formula; symmetry; system; method; remark; static εr; experimental value
rhombohedral Li₃MoO₃F₃; R3; +1% biaxial strain in the (0001) plane; DFT-PBEsol; -; 11.0; -
tetragonal Na₂ZnSiSe₄; I4̄2m; -; PBEsol+D4; -; 12.3; -
cubic beryllium oxide (BeO); F4̄3m; -1.5% biaxial strain in the (001) plane; DFT-PBEsol; -; 6.9; unstrained BeO (P63mc): static permittivity = 6.4 (298 K, at 10 GHz)
monoclinic SrGeV₂O₈; C2/m; -; DFT-r2SCAN; -; 11.1; -
NaLuRuH6; F-43m; +2.25% shear strain between [110] and [001]; DFT-PBEsol; -; 12.7; -
hexagonal Sr₃BPO₃; P6₃/mmc; -; r2SCAN+D3(BJ); -; 11.5; -
baddeleyite-type NbNO; P2₁/c; -; DFT-PBEsol; -; 31.0; -
tetragonal CsBe₄P₃; P4/mmm; -; DFT-r2SCAN; doubtful; 15.0; -
monoclinic CuAlSTe; Cc; +3% biaxial strain in the (001) plane; DFT-PBEsol; doubtful; 11.0; -
AgZnPO4; I-4; -0.8% biaxial strain in the (001) plane; PBEsol+U; -; 7.0; -
CsAlSeS; Ama2; +0.5% uniaxial strain along [001]; DFT-PBEsol; -; 7.5; -
GaNbO4; I-4; -; DFT-PBEsol; -; 4.3; -
trigonal MgZn₃Se₂Te₂; P3m1; -; DFT-PBEsol; doubtful; 10.4; -
monoclinic SbNO; Cc; +1% biaxial strain in the (001) plane, other dimensions held; DFT-r2SCAN; -; 7.2; -
hexagonal InGaAlN₃; P6₃mc; -; DFT-PBEsol; doubtful; 11.1; -
rhombohedral zinc zirconate (ZnZrO₃); R3̄; on the lattice of ZnTiO3; DFT-PBEsol; -; 15.6; -
triclinic InGa₃S₄Te₂; P1; -; DFT-PBEsol; -; 12.3; -
hexagonal barium oxide (BaO); P6₃mc; -; DFT-r2SCAN; -; 17.3; BaO (cubic): static permittivity = 34 (at 1 MHz)
orthorhombic BaY₂S₂Se₂; Cccm; on the lattice of BaIn2S2Se2; DFT-r2SCAN; -; 9.6; -
monoclinic Cu₂AlGaI₈; C2; -; DFT-PBEsol; -; 6.2; -
SrLa2HfO6; R-3; -; DFT-r2SCAN; -; 26.0; -
trigonal GaAl₃P₄; P3m1; -; DFT-r2SCAN; -; 10.0; -
cubic YAlF₆; Fm3̄m; +3% biaxial strain in the (001) plane, other dimensions held; DFT-PBEsol; -; 6.1; -
triclinic NaGaGeSeS₃; P1; -; DFT-r2SCAN; -; 7.8; -
Mg8SeSTe6; Pm; -; DFT-r2SCAN; -; 7.3; -
tetragonal MgCdS₂; P4̄m2; -; PBEsol+D4; -; 7.8; -
wurtzite ZnSe; P63mc; -3% biaxial strain in the (10-10) plane; DFT-PBEsol; -; 9.7; unstrained ZnSe (F-43m): static permittivity = 9.1 (unclamped)
Na2Ag2Cl3Br; P4/mmm; -; DFT-r2SCAN; -; 9.8; -
monoclinic Ca₆S₅Se; C2/m; at 8 GPa; DFT-r2SCAN; -; 9.4; -
rhombohedral Na₄ZnAs₂; R3̄m; -; DFT-PBEsol; doubtful; 10.3; -
Fr2LuAgBr6; Fm-3m; -1.5% uniaxial strain along [110]; DFT-r2SCAN; -; 8.9; -
Li2HgBr4; I-42m; at 1.5 GPa; r2SCAN+D4; -; 6.6; -